Al7BN8 in Cm, Cr on Al's site, an ordered alloy, on the 4b site with 4 N neighbours at a mean 1.90 Å by DD-RSH-CAM → nearest-neighbor Cr-N distance (charge state -3) 2.05 angstrom, off-center displacement of Cr (charge state -3) 0.36 angstrom